First-principles data

CdNaCsS2 in I-4m2, #119 / mBEEF / average electron effective mass 0.32 m0
L12 GaFe3, -2% biaxial strain in the (001) plane / LAK / DOS within ~0.2 eV of EF 0.552 states/eV per atom / average vF 4.178 10⁵ m/s / spin polarization ratio near the Fermi energy -42.33 % / maximum local spin moment 2.871 μ_B / strain energy per atom -0.505 meV atom⁻¹ / average in-plane stress (σxx + σyy)/2 (tensile > 0) -0.674 GPa; vs experimental value: unstrained GaFe3 (Fm-3m): ordered moment = 1.5 μB (for Fe, 298 K, site A)
SrRaSTe in R3m, #160, +1% uniaxial strain along [0001] / r2SCAN / static dielectric constant ε0 12
CuMoNbTi in F-43m, #216, +0.5% biaxial strain in the (001) plane / AM05 / DOS within ~0.2 eV of EF 0.997 states/eV per atom / average vF 3.393 10⁵ m/s / strain energy per atom 0.299 meV atom⁻¹ / average in-plane stress (σxx + σyy)/2 (tensile > 0) 0.799 GPa
In6PAs4Sb in Pmm2, #25 / PBEsol / shear modulus (VRH average) 25.30 GPa / Young's modulus (Voigt–Reuss–Hill average) 65.73 GPa / Voigt-Reuss-Hill Poisson ratio ν_VRH 0.299 / calculated Vickers hardness (empirical relation) 3.820 GPa / polycrystalline P-wave velocity 4.009 km s⁻¹ / polycrystalline shear wave velocity 2.147 km s⁻¹
PdPtHfY in F-43m, #216 / MACE-MPA-0 (machine-learned potential) / E_form -0.9 eV atom⁻¹
W3Ta in Immm, #71 / PBEsol / Voigt-Reuss-Hill Poisson ratio ν_VRH 0.304 / polycrystalline P-wave velocity 4.992 km s⁻¹ / polycrystalline shear wave velocity 2.651 km s⁻¹ / Debye temperature from elastic constants 349.4 K
Al5CoW in P4/mmm, #123 / PET-OMat-S (machine-learned potential) / compression modulus 136 GPa
Al3Pt4Ti in P4/mmm, #123 / r2SCAN / E_form -1.0 eV atom⁻¹
TaSnSe2 in P-6m2, -0.75% uniaxial strain along [1-100] / HSE06 / average volume per atom 23 Å^3/atom
AgKB2O4 in Cm, #8 / MACE-MPA-0 (machine-learned potential) / shear modulus (VRH average) 12.69 GPa / Young's modulus (Voigt–Reuss–Hill average) 34.24 GPa / largest normal-mode wavenumber at the simulation cell's Brillouin-zone center 1120 cm⁻¹ / Voigt-Reuss-Hill Poisson ratio ν_VRH 0.349 / polycrystalline P-wave velocity 4.291 km s⁻¹ / polycrystalline shear wave velocity 2.065 km s⁻¹
BiAuCa2 in Fm-3m, #225, -2.25% biaxial strain in the (001) plane / LDA / strain energy per atom 9.486 meV atom⁻¹ / average in-plane stress (σxx + σyy)/2 (tensile > 0) -2.601 GPa
Pb2CuAs3 in Cc, #9, +3% biaxial strain in the (010) plane, other dimensions held / PBEsol / DOS within ~0.4 eV of EF 0.302 states/eV per atom / strain energy per atom 17.92 meV atom⁻¹ / average in-plane stress (σxx + σyy)/2 (tensile > 0) 3.263 GPa
InAlPSb in R3m / AM05 / calculated electronic band gap 0.0 eV
AlScGa6O12 in R-3, #148 / HSE06 (remark: doubtful: it includes the strain energy of another functional's geometry) / E_mix (ref. Ga3ScO6 and Ga3AlO6, both R-3) -8.891 meV atom⁻¹
CdMgTe2 in P-4m2, #115 / PET-MAD-S 1.6 (machine-learned potential) / average volume per atom 34 Å^3/atom